formula, symmetry, theory, formation energy [eV/atom], experiment
Fe4Co8Ga3Si, Pm-3m, DFT (r2SCAN), -0.31, -
Mg2GaAsN4, Pmn21, DFT (r2SCAN), -0.64, -
ScMo, Fd-3m, DFT (r2SCAN), 0.18, -
wurtzite-kesterite Cu2ZnSiS4, -, DFT (r2SCAN), -0.68, -
Bi4SnTe7, P-3m1, vdW-DF3-opt2, -0.23, "formation enthalpy = -255.8 kJ/mol (298 K, EMF)"
Pb2Zr3O8, C2/m, DFT (r2SCAN), -2.88, -
Zr5TiN6, P63/mcm, DFT (r2SCAN), -1.92, -
L21 AgAuZn2, -, DFT (r2SCAN), -0.16, -
Sr7Cu16FeO24, C2, r2SCAN+U, -1.49, -
Ca3Bi4, Cmcm, DFT (r2SCAN), -0.75, -
BaMnSbF, P4/nmm, r2SCAN+rVV10, -2.10, -
Li2Pd3Cu3, Pmmm, DFT (r2SCAN), -0.25, -
Ag2HgSiSe4, I-4, DFT (r2SCAN), -0.32, -
TiTa2C2, C2/c, DFT (r2SCAN), -0.73, -
Pd5Zn2P, Pbam, DFT (r2SCAN), -0.53, -
MgV2Ga4, I4/mmm, DFT (r2SCAN), -0.28, -
PtCdSi, Pnma, DFT (r2SCAN), -0.41, -
Mn2Pd3, C2/m, DFT (r2SCAN), -0.36, -
KAgSe, P4/nmm, r2SCAN+rVV10, -0.80, -
La2Zn5Al, Amm2, DFT (r2SCAN), -0.40, -
Ta4GaSi, I422, DFT (r2SCAN), -0.45, -
YHf3N4, P63/mmc, DFT (r2SCAN), -1.93, -
Cs2ThTe3, C2/m, r2SCAN+rVV10, -1.47, -
Cu2GaBS4, I-4, DFT (r2SCAN), -0.57, -
La2CuGe6, Amm2, DFT (r2SCAN), -0.49, -
Rb2SnO3, Cmcm, HSE06+D3, -1.72, -
Ca47MnSn16O16, I4/mmm, DFT (r2SCAN), -1.78, -
WRu3, P-6m2, DFT (r2SCAN), 0.08, -
LiRhGa2, Fm-3m, r2SCAN+rVV10, -0.57, -
Ta2CoSi2, C2/m, DFT (r2SCAN), -0.60, -
Nb5Al3, I4/mcm, DFT (r2SCAN), -0.31, -
Er2CdS4, Fd-3m, r2SCAN+rVV10, -1.96, -